Computed values

AgZnGaS3 (Cm); vdW-DF3-opt1; volume 20.6 Å³ per atom
RbKCa2Sb2 (P4mm); HSE06 hybrid DFT; volume 40.4 Å³ per atom
Ge2Li3Rh6Si (Immm); r2SCAN meta-GGA; volume 12.3 Å³ per atom
Fe-Pt-Ni compound FePt2Ni (P4/mmm); EAM (force field); volume 12.7 Å³ per atom